Calculated properties

A 2D sheet of HfTiSe₂Te₂ was studied in DFT-PBE, where its density of states within about 0.2 eV of the Fermi energy equals 0.305 states/eV per atom. Within DFT-PBE, gold monosulfide (space group #216) is found to have a density of states within about 0.2 eV of the Fermi energy of 0.761 states/eV per atom, a mean magnitude of the group velocity on the Fermi surface of 5.575 10⁵ m/s, an arithmetic mean of the Voigt and Reuss shear moduli of 4.07 GPa, a polycrystalline Young's modulus (Hill) of 11.96 GPa, a VRH Poisson's ratio of 0.471 and an aggregate compressional wave velocity V_P of 2.976 km s⁻¹. vacancy-ordered double perovskite Rb2SnBr6 (space group Fm-3m) (at 2 GPa) was studied in LAK, where its mean atomic volume equals 31.4 Å^3/atom. zinc-blende SiGe was studied in DFT-PBEsol, where its incompressibility equals 81 GPa. Within DFT-PBE, Ca3Co13B2 (space group P6/mmm) is found to have a largest atomic spin magnetic moment of 1.740 Bohr magnetons. Sn₂SiGeS₄Se₄ (space group #5) was studied in SCAN, where its hole conductivity effective mass (directional harmonic mean) equals 0.813 m0. TiO2 (space group P3121) (on the lattice of SnO2) was studied in revPBE, where its theoretical bandgap equals 3.66 eV. When TiO2 (TiO2(B)) is measured, the band gap is 3.0 eV (n-type). Ba₂GaTaO₆ (space group #123) was studied in DFT-HSE06, where its theoretical smallest valence-to-conduction band gap at the same k-point equals 3.122 eV. Within PET-OMAD-S (machine-learned potential), ScTi6V (space group P-6m2) is found to have a mean atomic volume of 16.8 Å^3/atom. ZnIn₂SnO₆ (space group #187) (3 GPa) was studied in r2SCAN+D3(BJ)-ATM, where its mean atomic volume equals 12.4 Å^3/atom. Within PBE+U, Ba₄RuCoO₈ (space group #65) is found to have a mean atomic volume of 15.8 Å^3/atom. Within DFT-PBE, alpha-germanium monosulfide (remark: doubtful: it includes the strain energy of another functional's geometry) is found to have a ΔE relative to the B1 phase of -56.63 meV/atom. A sheet of VSnSe4 (-1% uniaxial strain in its plane, at right angles to a shortest lattice vector) was studied in DFT-PBEsol (remark: doubtful), where its spin polarisation near the Fermi level equals 37.78 % and its largest atomic spin magnetic moment equals 0.639 Bohr magnetons. Within MACE-MPA-0 (machine-learned potential), PtPdSi (space group #156) (remark: without LO-TO splitting) is found to have a maximum zone-center phonon frequency (no LO-TO splitting) of 323 1/cm. ZnGaAlO₄ (space group #74) was studied in vdW-DF-cx+U, where its theoretical bandgap equals 3.59 eV. Li₆CdIn₅ (space group #156) (-0.8% biaxial strain parallel to (0001)) was studied in DFT-PBEsol, where its E(ε) − E(0) equals 1.163 meV/atom and its average in-plane stress (tensile positive) equals -0.948 GPa.